Computed values

| Compound | Symmetry | System | Functional | Remark | Result |
|---|---|---|---|---|---|
| FeRh5Ga4 | P4/mmm | (110) surface, 4.2 Å film | PBEsol | doubtful | spin polarisation near the Fermi level -14.51 % |
| Sr4RuMnO8 | Cmmm | S substituting for O (next to 1 Mn), 1 in 16 | TASK | not the ground state; doubtful | spin polarisation near the Fermi level -16.72 % |
| Cr3Si-type PtTi3 | - | Fe dopant on a Ti site, substituted fraction x = 1/24 | r²SCAN | - | spin polarisation near the Fermi level 1.91 %; total spin moment ms of the cell 0.340 μ_B; maximum local spin moment 2.584 μ_B |
| hafnium cobalt germanide (Hf4Co7Ge6) | Im-3m | Nb dopant on a Hf site, substituted fraction x = 1/8 | r²SCAN | - | spin polarisation near the Fermi level 16.98 %; total spin moment ms of the cell 14.77 μ_B; maximum local spin moment 1.299 μ_B |
| intermetallic FePt2Ga | I4/mmm | (1 0 0) slab, 7.8 Å thick layer | LDA | doubtful | spin polarisation near the Fermi level -58.93 % |
| americium antimonide | R-3m | Zr dopant on an Am site, substituted fraction x = 1/14 | PBEsol | - | spin polarisation near the Fermi level 7.70 %; total spin moment ms of the cell 6.561 μ_B; maximum local spin moment 6.212 μ_B |
| intermetallic RuIr2Co | I4/mmm | (1 0 0) slab, 5.6 Å thick layer | HSE06 | - | spin polarisation near the Fermi level -17.22 %; maximum local spin moment 2.355 μ_B |
| intermetallic CoFe | Cmme | (0 1 0) slab, 4.0 Å thick layer | PBEsol | - | spin polarisation near the Fermi level -64.50 %; maximum local spin moment 2.725 μ_B |
| hafnium titanium fluoride (HfTiF6) | Fm-3m | - | r²SCAN | - | spin polarisation near the Fermi level 100 % |
| TaVSn2Se8 | P-1 | - | r2SCAN+D3(BJ)-ATM | - | spin polarisation near the Fermi level 34.09 %; maximum local spin moment 1.758 μ_B |
| CsCl-type InRh | - | Ru dopant on an In site, substituted fraction x = 1/16 | PBEsol | - | spin polarisation near the Fermi level -13.17 % |
| intermetallic TaVMn | Imma | neutral vanadium antisite on the Ta site, 36 atoms per supercell | PBEsol | - | spin polarisation near the Fermi level 1.19 %; total spin moment ms of the cell 0.553 μ_B; maximum local spin moment 0.428 μ_B |
| titanium tantalum vanadium oxide (TiTaV2O6) | R3 | W dopant on a vanadium site (site 1 of 2), substituted fraction x = 1/8 | rMS-RPBEl | - | spin polarisation near the Fermi level -13.97 %; total spin moment ms of the cell 19 μ_B; maximum local spin moment 2.404 μ_B |
| barium scandium titanium oxide (Ba3ScTi2O9) | P-3m1 | - | HSE06 | doubtful | spin polarisation near the Fermi level -82.14 % |
| CoCu2 | P-6m2 | (11-20) surface, 4.9 Å film | HSE06 | doubtful | spin polarisation near the Fermi level -5.94 % |
| intermetallic TaVPd6 | P4/mmm | Ti dopant on a vanadium site, substituted fraction x = 1/4 | SOGGA | doubtful: the average over energy may be far from the value at the Fermi level itself, and can even change the other way | spin polarisation near the Fermi level 66.86 % |